Simulation summary

- BaCu4S3 (010) contacted by TaN (10-11) [P-6m2]: r²SCAN+rVV10 with HSE06 band edges (remark: this method failed a lab check: a barrier's change between two metals on one substrate) electron Schottky barrier 0.16 eV, hole Schottky barrier 0.70 eV
- YNiBi (100) grown on Ca4Al6O13 (100): r²SCAN+rVV10 W_sep 1.21 J/m2, shortest interatomic distance across the interface 1.92 angstrom, dipole-induced potential shift at the interface 2.16 eV
- CoSi2 (111) grown on ScAl3C3 (0001): r²SCAN+rVV10 shortest interatomic distance across the interface 2.78 angstrom, dipole-induced potential shift at the interface 2.73 eV
- Au (111)/TeO2 (101) (paratellurite type) interface: r²SCAN+rVV10 (remark: this method failed a lab check: a work of adhesion's change between two substrates) W_sep 0.54 J/m2, W_adh (upper limit 2 × metal surface energy) 0.54 J/m2, contact angle 124 °
- Ir(111) on MgWO4(010) (wolframite structure): r²SCAN+rVV10 interface distance d_int 2.23 angstrom
- Ba2ZnBi2 (011) contacted by ZrMo2 (110): r²SCAN+rVV10 with HSE06 band edges (remark: this method failed a lab check: a barrier's change between two metals on one substrate) electron Schottky barrier 0.09 eV, hole Schottky barrier -0.06 eV
- I41/a BaMoO4(001) on P21/c La2Si2O7(001): r²SCAN+rVV10 with HSE06 band edges valence band offset of BaMoO4 with respect to La2Si2O7 -0.63 eV, conduction band offset of BaMoO4 with respect to La2Si2O7 -2.05 eV
- Hf3Ni on amorphous Al2O3: r²SCAN with HSE06 band edges (remark: a learned potential made the glass; doubtful) hole Schottky barrier 4.688 eV
- Al0.5625Ga0.4375As/Al0.9375Ga0.0625As, (001) orientation, at the in-plane lattice constant of GaAs0.9375Sb0.0625: HSE06+SOC conduction band offset of Al0.9375Ga0.0625As with respect to Al0.5625Ga0.4375As -0.183 eV, valence band offset of Al0.5625Ga0.4375As with respect to Al0.9375Ga0.0625As 0.226 eV, calculated energy gap of Al0.5625Ga0.4375As 1.924 eV, calculated energy gap of Al0.9375Ga0.0625As 1.967 eV
- RuAl (110)/Sc-terminated ScB2 (0001) (aluminium diboride type) interface: r²SCAN+rVV10 W_sep 4.07 J/m2, W_adh (upper limit 2 × metal surface energy) 4.07 J/m2, contact angle 60 °, interface distance d_int 2.33 angstrom
- InSiTe3 (0001) grown on YVO4 (100): r²SCAN+rVV10 W_sep 0.30 J/m2, shortest interatomic distance across the interface 3.16 angstrom, dipole-induced potential shift at the interface -0.08 eV
- crystalline Hf3MoC4/a-HfO2 interface, interfacial oxygen 4.5 nm⁻²: r²SCAN with HSE06 band edges (remark: a learned potential made the glass; doubtful) hole Schottky barrier 4.091 eV